According to vdW-DF3-opt2, monoclinic chlorine nitrate (space group P21/m) has a net spin moment of 0.0 μB/atom. At the r²SCAN+rVV10 level, clathrate-I Ge19Sb4I4 shows a net spin moment of 0.0 μB/atom.